First-principles data

Compound & Space group & Theory & E$_{form}$ [eV per atom] & experimental value \\
\hline
tetragonal Ta$_4$NiGa & P4/mcc & r2SCAN & -0.29 & - \\
trigonal Mn$_3$Nb$_6$O$_{11}$ & P$\bar{3}$m1 & r2SCAN & -2.37 & - \\
Ti3NbAl2 & P-3m1 & r2SCAN & -0.36 & - \\
orthorhombic disodium peroxide & Immm & r2SCAN & -1.19 & Na2O2 (P-62m): formation enthalpy -510.9 kJ/mol (298 K) \\
orthorhombic Ce$_2$Ru$_2$In & Cmmm & r2SCAN & -0.49 & - \\
Ti2NbAl & Cmcm & r2SCAN & -0.30 & - \\
tetragonal MnAl$_3$ & P4$_2$/mnm & r2SCAN & -0.13 & MnAl3 (phase not stated): formation enthalpy -15.3 kcal/mol (298 K) \\
orthorhombic bismuth oxysulphide & Pnnm & r2SCAN+rVV10 & -1.11 & - \\
orthorhombic ordered Rb$_{0.5}$Li$_{0.5}$Cl & Cmcm & r2SCAN & -2.16 & - \\
triclinic Fe$_3$Al$_3$Si$_2$ & P$\bar{1}$ & r2SCAN & -0.18 & - \\
tetragonal MnFe$_2$Al$_3$ & P4/mmm & PBEsol & -0.29 & - \\
tetragonal LiAlGeS$_4$ & I$\bar{4}$ & r2SCAN & -1.00 & - \\
orthorhombic Zr$_3$Cr$_2$Ga$_6$ & Pmmn & PBEsol & -0.46 & - \\
orthorhombic MnCo$_6$Al$_5$ & Cmmm & r2SCAN & -0.46 & - \\
Rb3GaF6 & Fm-3m & r2SCAN & -3.03 & - \\
tetragonal AgMg$_2$AlSe$_4$ & I$\bar{4}$2m & r2SCAN & -1.11 & - \\